DFT results

When MgCN2 (R-3m) is calculated with DD-RSH-CAM, the calculated excess of the least direct gap over the band gap by DD-RSH-CAM is 0.66 eV.
We ran DFT-r2SCAN on HfTa2P (I-4) and found that its density is 13.91 g/cm³, its energy above competing phases is 67 meV/atom, its cohesive energy is 7.15 eV/atom and its states at Fermi level is 0.59 per eV per atom.
When Ba2CuScO4 (P4/mmm) is calculated with r2SCAN+U+rVV10, the net magnetic moment is 0.00 μB per atom.
We ran Boltzmann equation in r2SCAN+rVV10 on Sc2SiS (Cmcm) and found that its share of the lattice thermal conductivity that is tunnelling between modes at 300 K by the Boltzmann equation in r2SCAN is 1.23 % and its mean width of the phonons, as a share of their frequency, at 300 K by the Boltzmann equation in r2SCAN is 0.58 %.